{"compound": "Hf3BC2", "space_group": "#139", "method": "rSCAN", "remark": "doubtful: it includes the strain energy of another functional's geometry", "formation energy [eV per atom]": -0.9}
{"compound": "BaYFe4O7", "space_group": "#1", "method": "PBE+U", "formation energy [eV per atom]": -2.3}
{"compound": "VSi2C2Sn", "space_group": "P3m1", "method": "PBEsol", "formation energy [eV per atom]": 0.6}
{"compound": "LiCuSb", "space_group": "#186", "method": "PBE+D3", "remark": "doubtful: it includes the strain energy of another functional's geometry", "formation energy [eV per atom]": -0.3}